First-principles data

We ran DD-PBE0 on HSE06 geometries on F incorporated on the O sublattice complexed with Y incorporated on the Zr sublattice in baddeleyite (zirconium dioxide) (charge +1, spin 1/2, on the O site with 3 Zr at a mean 2.09 Å, about C1 symmetry, nucleus: Zr with 7 O at 2.07 to 2.19 Å, 2.16 Å from the atom with the most spin) (remark: the isotropic part is numerically unsure by about 3 MHz; the isotropic part lacks core polarization) and found that its a$_{iso}$(⁹¹Zr) is 10.2 MHz.